Calculated properties

Lead-site indium (site 1 of 6) in trigonal Pb6SSe2Te3 (P3m1, #156) (1 in 18) was studied in PBEsol (remark: doubtful), where its substitution energy equals 0.59 eV. Tellurium-site bismuth in monoclinic Zn2Cd2Se3Te (C2, #5) (1 in 4) was studied in BEEF-vdW, where its substitution energy equals 1.98 eV. Within HSE06, niobium-site hafnium in A15 PtNb3 (1 in 24) (remark: doubtful: it includes the strain energy of another functional's geometry) is found to have a substitution energy of -0.38 eV. Within r²SCAN, Sn substituting for Bi in BaBi2Al2O7 (R32) (1 in 8) is found to have a substitution energy of 0.31 eV. Within LDA, tungsten-site selenium in monoclinic WAs2 (C2/m, #12) (1 in 12) (remark: doubtful: it includes the strain energy of another functional's geometry) is found to have a substitution energy of 2.56 eV. Sulfur-site selenium (site 3 of 3) in monoclinic Ag2SiS3 (P21/c, #14) (1 in 12) was studied in r2SCAN+D3(BJ) (remark: doubtful: it includes the strain energy of another functional's geometry), where its substitution energy equals 0.42 eV. Within PET-OMat-S (machine-learned potential), tin-site cadmium (site 1 of 3) in hexagonal Sn6Nb6Ca (P6/mmm, #191) (1 in 12) is found to have a substitution energy of 1.06 eV. Silicon-site germanium (site 1 of 3) in monoclinic Co3Zr2Si5 (C2/c, #15) (1 in 20) was studied in MACE-MPA-0 (machine-learned potential), where its substitution energy equals 0.72 eV. Within r²SCAN, Br substituting for Cl in Sb4O5Cl2 (P21/c) (1 in 8) is found to have a substitution energy of 0.31 eV. Tellurium-site bismuth in tetragonal Ag5PO4Te (P4/nmm, #129) (1 in 4) was studied in r²SCAN, where its substitution energy equals 1.02 eV. Selenium-site bromine in hexagonal AlHf4C2Se (P-6m2, #187) (1 in 4) was studied in HSE06, where its substitution energy equals 1.65 eV. Within PBEsol, molybdenum-site tantalum in A15 Mo3Si (Pm-3n, #223) (1 in 24) is found to have a substitution energy of -0.24 eV. Barium-site cesium in orthorhombic Ga4AgAu3Ba2 (C222, #21) (1 in 6) was studied in WC (remark: doubtful: it includes the strain energy of another functional's geometry), where its substitution energy equals 2.07 eV. Within PBEsol, germanium-site zinc in hexagonal Mn2Ge (P63/mmc, #194) (1 in 12) is found to have a substitution energy of 0.81 eV. Within HSE06, Nb substituting for Ta (site 4 of 4) in a sheet of Ta4WSe10 (1 in 8) (remark: doubtful: it includes the strain energy of another functional's geometry) is found to have a substitution energy of -0.14 eV. Within r²SCAN, titanium-site rhenium in osbornite (TiN) (1 in 16) (remark: doubtful) is found to have a substitution energy of 5.14 eV.